formula	case	method	remark	result
diamond cubic silicon	Fᵢ-Oᵢ complex, charge 0, spin 1/2, about Cs symmetry, nucleus: O with 2 Si at 1.61 to 1.65 Å, part of the defect, 3.42 Å from the atom with the most spin	r2SCAN on HSE06 geometries	this charge is never the stable one	eQV_zz/h at the ¹⁷O nucleus -4.08 MHz; Voronoi spin population of the atom 0.006 electrons
Al₂O₃(0001) (α phase, clean surface)	F atom (bonded to C; one of 7 alike) of intact adsorbed octafluorocyclobutane, coverage 0.73 per nm²	r2SCAN on r2SCAN+rVV10 geometries	-	ground-state QTAIM charge of F -0.64 e; initial-state F 1s CLS range over like atoms (max − min) 0.36 eV
the gas-phase dissociation SiOClBr → SiOBr + Cl	-	PBE0-D3(BJ)//ωB97X-D3(BJ)	not checked against measurements	energy required to break the bond at T = 0 K 4.19 eV
clean (110) surface of tungsten	reaction iPrOH → C3H7O* + H* (by C-H scission; iPrOH = isopropanol), 1.13 nm² cell	r2SCAN+rVV10	-	d_TS(C–H) of the bond cleaved in the reaction 1.45 Å; lower bound on the imaginary frequency of the transition state 1096 1/cm
Ni_int inside the layer in free-standing GaSe monolayer	-	rev-vdW-DF2	such values missed their lab check	(0/+) charge transition level above the VBM 0.31 eV; (0/+) charge transition level below the CBM 1.56 eV; (+1/0) transition level referenced to vacuum -5.71 eV
attack of HF₂⁻, accompanied by NH₄⁺, that cleaves the Si–O bond of Si(OH)F₂-OSi(OH)₃ (a molecular model of SiO₂) in water	3 further explicit waters, etchant at 1 mol/L, its parts already together, associative path	ωB97M-V/C-PCM//B3LYP-D4	this method missed its lab check	G(reactant complex) − G(separated reactants) at 25 °C 6.0 kJ mol⁻¹; first transition-state free energy referenced to the reactants at infinite separation (silicon–fluorine bond formation, 25 °C) 20.1 kJ mol⁻¹; ΔG of the first intermediate (adduct) vs. separated reactants at 25 °C -4.5 kJ mol⁻¹; free energy of the second transition state (Si–F bond formation and hydrogen transfer) with respect to the isolated reactants at 25 °C 29.4 kJ mol⁻¹; ΔG(separated reactants → adduct Int2) at 25 °C 19.0 kJ mol⁻¹; ΔG(separated reactants → adduct IM3) at 25 °C -0.1 kJ mol⁻¹
clean GaAs(110)	reaction Te (adatom) + As (top layer) → Te (top layer) + As (adatom) (an adatom's exchange into the top layer), 1.35 nm² cell	transition-state theory on r2SCAN+rVV10	not checked against measurements; a spin crossing wasn't calculated; its electronic state is in doubt	lg(k/s⁻¹) at 400 °C 5.7; lg(k/s⁻¹) at 550 °C 7.0; lg(k/s⁻¹) at 700 °C 7.9
polar dissociation of an isolated SiHF₂ molecule to SiF₂⁺ and H⁻ by electron impact	-	r2SCAN-D4//ωB97X-D3(BJ)	not checked against measurements	thermochemical threshold at 0 K 11.76 eV
single N dopant replacing a host atom 2.2 Å under the Ir(111) surface	N relaxes off the site	rev-vdW-DF2	this method missed its lab check on pure metals	energy change on replacing one iridium atom with nitrogen drawn from gaseous NH₃ less 3/2 H₂, the removed atom going to solid iridium 3.85 eV; energy of the impurity at this site relative to the same kind of site 4.4 Å deep (negative means more stable here) -0.66 eV
gaseous Cu(nacnac)2	nacnac: N,N'-dimethyl-2,4-pentanediiminato	ωB97M-V//PBE0-D3(BJ)	-	ground-state spin multiplicity 2
bare W(110) versus amorphous Si3N4 with 4.3 NH2 and 4.3 NH per nm²	initial uptake of Mo(CO)6 after the inhibitor pyrrole (100 Pa; a full layer wherever it stays), precursor at 10 Pa	transition-state theory on optB88-vdW//r2SCAN+rVV10 (no better than guessing on published processes)	r2SCAN+rVV10 missed its lab check on sticking probabilities; first steps on ideal surfaces, not a film's selectivity; one patch of a glass that a learned potential made; the slab has a lower form; this approach missed its lab check on selectivity; uptake on Si3N4 is rough; uptake on W(110) is rough	base-10 logarithm of the uptake rate on W(110) relative to Si₃N₄ at 150 °C -7.3; base-10 logarithm of the uptake rate on W(110) relative to Si₃N₄ at 250 °C -6.4; base-10 logarithm of the uptake rate on W(110) relative to Si₃N₄ at 350 °C -6.0
N on S's site beside N on S's site across the layer in free-standing monolayer 2H-WS2	-	dielectric-dependent range-separated hybrid r2SCAN	such values missed their lab check	(-/0) charge transition level above the VBM 1.61 eV; (-/0) charge transition level below the CBM 1.31 eV; (0/-1) transition level referenced to vacuum -4.82 eV; (2-/-) charge transition level above the VBM 2.42 eV; (2-/-) charge transition level below the CBM 0.51 eV; (-1/-2) transition level referenced to vacuum -4.01 eV